DFT results

Crystal; Space group; Method; Result
Na3Cr2PuS6; C2/m; r²SCAN; "average Bader charge of Na 0.86 e; average Bader charge of Cr 1.41 e; average Bader charge of Pu 1.80 e; average Bader charge of S -1.20 e"
LaGaZrO5; C2/c; r²SCAN; "average Bader charge of La 2.22 e; average Bader charge of Ga 1.91 e; average Bader charge of Zr 2.69 e; average Bader charge of O -1.36 e"
ScHfFe2Al4; Pm; r²SCAN; "average Bader charge of Sc 1.50 e; average Bader charge of Hf 1.33 e; average Bader charge of Fe -2.64 e; average Bader charge of Al 0.61 e"
C16H15Cl2NO2S; P-1; r²SCAN+rVV10; "average Bader charge of C 0.03 e; average Bader charge of H 0.07 e; average Bader charge of O -1.38 e; average Bader charge of N -1.29 e; average Bader charge of S 3.03 e; average Bader charge of Cl -0.22 e"
MgMnTaO6; P42nm; r²SCAN+U; "average Bader charge of Mg 1.77 e; average Bader charge of Mn 2.09 e; average Bader charge of Ta 3.03 e; average Bader charge of O -1.15 e"
Y4W2Al3C3; C2/c; r²SCAN; "average Bader charge of Y 1.61 e; average Bader charge of W 0.52 e; average Bader charge of Al -0.63 e; average Bader charge of C -1.87 e"
Co8N; Fm-3m; r²SCAN; "average Bader charge of Co 0.16 e; average Bader charge of N -1.31 e"
CaZnSb2; I4/mmm; r²SCAN+rVV10; "average Bader charge of Ca 1.40 e; average Bader charge of Zn 0.28 e; average Bader charge of Sb -0.84 e"